Al3Ga4P6As (space group R3m, No. 160), (10-10) plane strained biaxially by -0.5%; DFT-r2SCAN (remark: doubtful); electron band mass: 0.37 m_e
Os2Sb2TeS (space group P-1), -3.6% uniaxial strain along [010], other dimensions held; MACE-MPA-0+D3(BJ) (machine-learned potential); E_strain: 22.57 meV atom⁻¹; uniaxial stress σ (positive in tension): -10.25 GPa
Hf2CN (space group Pmm2, No. 25); revTPSS; electronic density of states near the Fermi level (within about 0.4 eV): 0.199 states/eV per atom
GaZnFe4 (space group C2/m, No. 12), magnetic ordering: 120° spiral; DFT (LDA); net spin moment: 0.00 Bohr magnetons per atom
IrGe (space group Pnma, No. 62); optB88-vdW; electronic density of states near the Fermi level (within about 0.2 eV): 0.535 states/eV per atom
Co4CuNiAl2 (space group Cmmm); DFT-r2SCAN (remark: doubtful: it includes the strain energy of another functional's geometry); ΔHf: -0.17 eV per atom
Sn6Se5 (space group C2/m, No. 12); DFT-r2SCAN; average of the 5 shortest interatomic distances from the Sn site: 3.011 Å
Sn2ZnTi5 (space group I4/mmm, No. 139); DFT-r2SCAN; ΔHf: -0.15 eV per atom
ZnPb4Se3Te2 (space group R-3m, No. 166); r2SCAN+rVV10; electron band mass: 0.20 m_e
SnHgCu2Te4 (space group C2, No. 5); M06-2X; theoretical Eg: 2.84 eV
VNb2N3 (space group R32, No. 155), ε = +2.4% along [1-100], all other strain components zero; DFT-PBEsol; electronic density of states near the Fermi level (within about 0.2 eV): 0.150 states/eV per atom; E_strain: 9.703 meV atom⁻¹; uniaxial stress σ (positive in tension): 13.14 GPa
CuCaTe2 (space group P4/mmm, No. 123); TPSS; theoretical Eg: 0.00 eV